First-principles data

orthorhombic BaGeSi (Pmmm, #47) | r2SCAN | plasma frequency ωp: 3.43 eV | rms band velocity at the Fermi level: 6.07 ×10⁵ m/s | ρ0λ product: 26.5 ×10⁻¹⁶ Ω m² | minimum unscreened plasma frequency: 2.52 eV | Drude plasma energy (maximum over directions): 4.01 eV | resistivity–mean free path product along the best axis: 18.9 ×10⁻¹⁶ Ω m²
Lu3Os (Pnma) | r2SCAN | plasma frequency ωp: 2.01 eV | rms band velocity at the Fermi level: 2.59 ×10⁵ m/s | ρ0λ product: 34.5 ×10⁻¹⁶ Ω m² | minimum unscreened plasma frequency: 1.89 eV | Drude plasma energy (maximum over directions): 2.19 eV | resistivity–mean free path product along the best axis: 29.6 ×10⁻¹⁶ Ω m²
orthorhombic SrZn₂Sb₂ (Amm2, #38) | r²SCAN+rVV10 | plasma frequency ωp: 0.99 eV | rms band velocity at the Fermi level: 3.44 ×10⁵ m/s | ρ0λ product: 204 ×10⁻¹⁶ Ω m² | minimum unscreened plasma frequency: 0.40 eV | Drude plasma energy (maximum over directions): 1.27 eV | resistivity–mean free path product along the best axis: 121 ×10⁻¹⁶ Ω m²
orthorhombic HfNb₂C₂ (Immm, #71) | r2SCAN | plasma frequency ωp: 4.05 eV | rms band velocity at the Fermi level: 5.66 ×10⁵ m/s | ρ0λ product: 17.8 ×10⁻¹⁶ Ω m² | minimum unscreened plasma frequency: 2.33 eV | Drude plasma energy (maximum over directions): 4.92 eV | resistivity–mean free path product along the best axis: 13.5 ×10⁻¹⁶ Ω m²
tetragonal YMg₂ZrAu₄ (P4/mmm, #123) | r2SCAN | plasma frequency ωp: 5.43 eV | rms band velocity at the Fermi level: 6.51 ×10⁵ m/s | ρ0λ product: 11.6 ×10⁻¹⁶ Ω m² | minimum unscreened plasma frequency: 5.41 eV | Drude plasma energy (maximum over directions): 5.44 eV | resistivity–mean free path product along the best axis: 11.6 ×10⁻¹⁶ Ω m²
monoclinic Cu₂Au₃Ga₂ (C2/m, #12) | r2SCAN | plasma frequency ωp: 6.73 eV | rms band velocity at the Fermi level: 9.77 ×10⁵ m/s | ρ0λ product: 11.4 ×10⁻¹⁶ Ω m² | minimum unscreened plasma frequency: 6.47 eV | Drude plasma energy (maximum over directions): 7.16 eV | resistivity–mean free path product along the best axis: 10.4 ×10⁻¹⁶ Ω m²
orthorhombic Ca₄PdAu₃ (Pmm2, #25) | r2SCAN | plasma frequency ωp: 4.05 eV | rms band velocity at the Fermi level: 6.20 ×10⁵ m/s | ρ0λ product: 20.2 ×10⁻¹⁶ Ω m² | minimum unscreened plasma frequency: 3.33 eV | Drude plasma energy (maximum over directions): 4.92 eV | resistivity–mean free path product along the best axis: 14.3 ×10⁻¹⁶ Ω m²
tetragonal Cu₂NiGe (I4/mmm, #139) | r2SCAN | plasma frequency ωp: 6.97 eV | rms band velocity at the Fermi level: 7.96 ×10⁵ m/s | ρ0λ product: 8.37 ×10⁻¹⁶ Ω m² | minimum unscreened plasma frequency: 5.59 eV | Drude plasma energy (maximum over directions): 7.57 eV | resistivity–mean free path product along the best axis: 7.37 ×10⁻¹⁶ Ω m²
monoclinic SrCu₃P₂ (C2/m, #12) | r2SCAN | plasma frequency ωp: 2.81 eV | rms band velocity at the Fermi level: 4.81 ×10⁵ m/s | ρ0λ product: 32.2 ×10⁻¹⁶ Ω m² | minimum unscreened plasma frequency: 1.70 eV | Drude plasma energy (maximum over directions): 3.40 eV | resistivity–mean free path product along the best axis: 21.9 ×10⁻¹⁶ Ω m²
monoclinic La₂Y₃Pd₂ (C2/m, #12) | r2SCAN | plasma frequency ωp: 2.46 eV | rms band velocity at the Fermi level: 2.76 ×10⁵ m/s | ρ0λ product: 24.2 ×10⁻¹⁶ Ω m² | minimum unscreened plasma frequency: 2.32 eV | Drude plasma energy (maximum over directions): 2.66 eV | resistivity–mean free path product along the best axis: 21.1 ×10⁻¹⁶ Ω m²
V2Ni3Rh3 (Pmmm) | r2SCAN | plasma frequency ωp: 3.34 eV | rms band velocity at the Fermi level: 2.64 ×10⁵ m/s | ρ0λ product: 14.3 ×10⁻¹⁶ Ω m² | minimum unscreened plasma frequency: 2.80 eV | Drude plasma energy (maximum over directions): 3.70 eV | resistivity–mean free path product along the best axis: 12.1 ×10⁻¹⁶ Ω m²
hexagonal YAuAl (P-6m2, #187) | r2SCAN | plasma frequency ωp: 3.77 eV | rms band velocity at the Fermi level: 5.81 ×10⁵ m/s | ρ0λ product: 21.4 ×10⁻¹⁶ Ω m² | minimum unscreened plasma frequency: 3.61 eV | Drude plasma energy (maximum over directions): 4.08 eV | resistivity–mean free path product along the best axis: 17.1 ×10⁻¹⁶ Ω m²
ZrCoAl (Pnma) | r2SCAN | plasma frequency ωp: 3.14 eV | rms band velocity at the Fermi level: 3.01 ×10⁵ m/s | ρ0λ product: 16.2 ×10⁻¹⁶ Ω m² | minimum unscreened plasma frequency: 2.51 eV | Drude plasma energy (maximum over directions): 3.56 eV | resistivity–mean free path product along the best axis: 13.0 ×10⁻¹⁶ Ω m²
orthorhombic SrNiAl₃ (Pnma, #62) | r2SCAN | plasma frequency ωp: 3.40 eV | rms band velocity at the Fermi level: 4.71 ×10⁵ m/s | ρ0λ product: 21.6 ×10⁻¹⁶ Ω m² | minimum unscreened plasma frequency: 2.79 eV | Drude plasma energy (maximum over directions): 4.34 eV | resistivity–mean free path product along the best axis: 14.2 ×10⁻¹⁶ Ω m²
rhombohedral K₈PaO₆ (R-3, #148) | r²SCAN+rVV10 | plasma frequency ωp: 1.46 eV | rms band velocity at the Fermi level: 4.33 ×10⁵ m/s | ρ0λ product: 99.5 ×10⁻¹⁶ Ω m² | minimum unscreened plasma frequency: 0.07 eV | Drude plasma energy (maximum over directions): 1.79 eV | resistivity–mean free path product along the best axis: 66.4 ×10⁻¹⁶ Ω m²
Ti3PdPt2ZnIn2 (Amm2) | r2SCAN | plasma frequency ωp: 1.99 eV | rms band velocity at the Fermi level: 2.98 ×10⁵ m/s | ρ0λ product: 39.4 ×10⁻¹⁶ Ω m² | minimum unscreened plasma frequency: 0.63 eV | Drude plasma energy (maximum over directions): 3.27 eV | resistivity–mean free path product along the best axis: 15.3 ×10⁻¹⁶ Ω m²
orthorhombic NiIr₃Si₂ (Pmc2₁, #26) | r2SCAN | plasma frequency ωp: 2.27 eV | rms band velocity at the Fermi level: 2.20 ×10⁵ m/s | ρ0λ product: 23.1 ×10⁻¹⁶ Ω m² | minimum unscreened plasma frequency: 2.02 eV | Drude plasma energy (maximum over directions): 2.47 eV | resistivity–mean free path product along the best axis: 19.4 ×10⁻¹⁶ Ω m²
rhombohedral Y₄Pd₂Cu (R-3m, #166) | r2SCAN | plasma frequency ωp: 3.70 eV | rms band velocity at the Fermi level: 4.60 ×10⁵ m/s | ρ0λ product: 17.2 ×10⁻¹⁶ Ω m² | minimum unscreened plasma frequency: 3.67 eV | Drude plasma energy (maximum over directions): 3.76 eV | resistivity–mean free path product along the best axis: 16.2 ×10⁻¹⁶ Ω m²
monoclinic HgCd₂In₂Br₆ (P2/m, #10) | r²SCAN+rVV10 | plasma frequency ωp: 1.62 eV | rms band velocity at the Fermi level: 9.07 ×10⁵ m/s | ρ0λ product: 180 ×10⁻¹⁶ Ω m² | minimum unscreened plasma frequency: 0.51 eV | Drude plasma energy (maximum over directions): 2.70 eV | resistivity–mean free path product along the best axis: 67.1 ×10⁻¹⁶ Ω m²
orthorhombic Y₃MgCu₃ (Cmcm, #63) | r2SCAN | plasma frequency ωp: 3.32 eV | rms band velocity at the Fermi level: 3.42 ×10⁵ m/s | ρ0λ product: 16.8 ×10⁻¹⁶ Ω m² | minimum unscreened plasma frequency: 2.12 eV | Drude plasma energy (maximum over directions): 4.27 eV | resistivity–mean free path product along the best axis: 11.3 ×10⁻¹⁶ Ω m²
tetragonal La₂Ir₃ZnGe₄ (P-4m2, #115) | r2SCAN | plasma frequency ωp: 3.77 eV | rms band velocity at the Fermi level: 4.32 ×10⁵ m/s | ρ0λ product: 16.0 ×10⁻¹⁶ Ω m² | minimum unscreened plasma frequency: 1.90 eV | Drude plasma energy (maximum over directions): 4.41 eV | resistivity–mean free path product along the best axis: 12.0 ×10⁻¹⁶ Ω m²
cubic BaMg₃Au (Pm-3m, #221) | r2SCAN | plasma frequency ωp: 2.86 eV | rms band velocity at the Fermi level: 5.82 ×10⁵ m/s | ρ0λ product: 38.0 ×10⁻¹⁶ Ω m² | current spin polarisation P: 47 %
tetragonal YIrPdSi₂ (I-4m2, #119) | r2SCAN | plasma frequency ωp: 3.82 eV | rms band velocity at the Fermi level: 4.57 ×10⁵ m/s | ρ0λ product: 17.1 ×10⁻¹⁶ Ω m² | minimum unscreened plasma frequency: 3.51 eV | Drude plasma energy (maximum over directions): 4.39 eV | resistivity–mean free path product along the best axis: 15.1 ×10⁻¹⁶ Ω m²
CaAuSn2 (Cmcm) | r2SCAN | plasma frequency ωp: 4.60 eV | rms band velocity at the Fermi level: 8.48 ×10⁵ m/s | ρ0λ product: 20.8 ×10⁻¹⁶ Ω m² | minimum unscreened plasma frequency: 3.83 eV | Drude plasma energy (maximum over directions): 5.19 eV | resistivity–mean free path product along the best axis: 16.5 ×10⁻¹⁶ Ω m²